{"formula": "β-Ga2O3 (C2/m) with Ce on 4.17% of the Ga sites (1.6×10²¹ cm⁻³)", "case": "periodic array of neutral dopants, site beside 6 O, at the undoped r2SCAN lattice, site symmetry m, no spin-orbit coupling", "xc": "HSE06 on r²SCAN geometries", "remark": "not checked against measurements", "computed mean energy of the majority-spin Ce f level in the gap (above the valence band edge) [eV]": 3.74, "computed bottom of the majority-spin Ce f level in the gap (above the valence band edge) [eV]": 3.73, "computed top of the majority-spin Ce f level in the gap (above the valence band edge) [eV]": 3.74, "filling of the majority-spin Ce f level in the gap [%]": 100, "share on Ce of the majority-spin Ce f level in the gap [%]": 99}